DFT results

Calculations on MoNbSSe₃ (space group P3m1) with rVV10 yield an electronic density of states near the Fermi level (within about 0.2 eV) of 0.498 states/eV per atom, a Hill shear modulus of 25.41 GPa, an isotropic Young's modulus in the Voigt–Reuss–Hill (VRH) scheme of 65.14 GPa, a second-order elastic constant C11 of 151.6 GPa, a second-order elastic constant C12 of 48.34 GPa and a second-order elastic constant C13 of 13.34 GPa.
Calculations on Ba₂CdO₆W (space group I4/m) (at 2 GPa) with r2SCAN yield a cell volume per atom of 14 A^3/atom.
With GW (G0W0@PBEsol), we obtain for GaLi₂S₄Tl (space group I4̄) (fixed Li₂TlGaSe₄ cell) a calculated energy band gap of 2.6 eV.
With PBEsol, we obtain for AuCuHfNi (space group Pmmm) an electronic density of states near the Fermi level (within about 0.2 eV) of 1.023 states/eV per atom and an avg. Fermi velocity vF of 2.685 10⁵ m/s.
With LDA, we obtain for HgPbSe2 (space group P-4m2) (+3% biaxial strain in the (110) plane) a cell volume per atom of 32 A^3/atom.
Calculations on Al₃AuZr₂ (space group R3̄m) with EAM (force field) (remark: without LO-TO splitting) yield a highest Γ-point phonon frequency of 365 cm⁻¹.
With r2SCAN, we obtain for SrZrNi2 (space group P4/mmm) a cell volume per atom of 20 A^3/atom.
With PET-OMAD-S (machine-learned potential), we obtain for RuSi₂V₅ (space group P4̄m2) a Hill shear modulus of 118.5 GPa, an isotropic Young's modulus in the Voigt–Reuss–Hill (VRH) scheme of 298.5 GPa, a second-order elastic constant C11 of 368.5 GPa, a second-order elastic constant C12 of 130.7 GPa, a second-order elastic constant C13 of 109.1 GPa and a second-order elastic constant C33 of 426.0 GPa.